Co3(BO3)2 kotoite was studied in r2SCAN+U (remark: without LO-TO splitting), where its highest optical phonon frequency at Γ equals 1282 1/cm.
Ba3Al5 (#194) was studied in r2SCAN meta-GGA (remark: without LO-TO splitting), where its highest optical phonon frequency at Γ equals 309 1/cm.
Within r2SCAN+rVV10, PbCPH6Cl3 (#6) (remark: without LO-TO splitting) is found to have a highest optical phonon frequency at Γ of 3145 1/cm.
Within r2SCAN meta-GGA, ErB2C2 (#127) (remark: without LO-TO splitting) is found to have a highest optical phonon frequency at Γ of 1355 1/cm.
RuO2 (#14) was studied in PBEsol+U (remark: without LO-TO splitting), where its highest optical phonon frequency at Γ equals 749 1/cm. Measurements on RuO2 (rutile, P42/mnm) find a highest zone-centre phonon of 716 cm⁻¹ (single crystal, B2g, highest of Raman-active modes only, Raman scattering).
Within r2SCAN meta-GGA, L12 Ni3Cu (remark: without LO-TO splitting) is found to have a highest optical phonon frequency at Γ of 291 1/cm.
ZnNbF6 (#12) was studied in r2SCAN meta-GGA (remark: has imaginary modes; without LO-TO splitting), where its highest optical phonon frequency at Γ equals 653 1/cm.
CaLa2FeO6 (#12) was studied in r2SCAN+U (remark: without LO-TO splitting), where its highest optical phonon frequency at Γ equals 659 1/cm.